r2SCAN meta-GGA predicts that the (001) surface of CuTaS3 (Pnma) has a surface energy γ of 0.18 J/m2. r2SCAN meta-GGA predicts that ζ-Nb2O5(100) surface has a surface energy γ of 0.94 J/m2. r2SCAN+rVV10 gives monoclinic Ag2HgSiSe2S2(001) surface (C2) a surface energy γ of 0.43 J/m2. r2SCAN meta-GGA predicts that the (10-1) surface of Bi5Ti2O12 (C2/m) has a surface energy γ of 0.32 J/m2. r2SCAN+rVV10 gives the (310) surface of Er3Au3Sb4 (I-43d) a surface energy γ of 1.20 J/m2. r2SCAN meta-GGA gives tetragonal Hf2Ni(110) surface (I4/mcm) (no spin) a surface energy γ of 2.21 J/m2. r2SCAN+rVV10 gives orthorhombic Cs2S3(111) surface (Cmc21) a surface energy γ of 0.26 J/m2. r2SCAN meta-GGA gives the (001) surface of Hf2AlGe3 (Amm2) a surface energy γ of 1.79 J/m2. r2SCAN+U predicts that the (100) surface of LaMnGaO5 (Pbam) has a surface energy γ of 1.26 J/m2. r2SCAN meta-GGA predicts that hexagonal Sc6OsBi2(11-20) surface (P-62m) has a surface energy γ of 1.00 J/m2. r2SCAN+rVV10 gives orthorhombic SrGa2Se2S2(001) surface (Fddd) (remark: may be polar) a surface energy γ of 1.07 J/m2. r2SCAN meta-GGA gives orthorhombic TiSn3O8(011) surface (Immm) a surface energy γ of 1.31 J/m2. r2SCAN meta-GGA gives tetragonal SrPd4P2(100) surface (P42/mnm) a surface energy γ of 1.04 J/m2. r2SCAN meta-GGA gives monoclinic TiW4(310) surface (C2/m) a surface energy γ of 3.45 J/m2. r2SCAN+rVV10 gives orthorhombic Mg2CdTe3(130) surface (Imm2) a surface energy γ of 0.55 J/m2. r2SCAN meta-GGA predicts that rhombohedral In2(CN2)3(11-20) surface (R-3c) has a surface energy γ of 0.59 J/m2.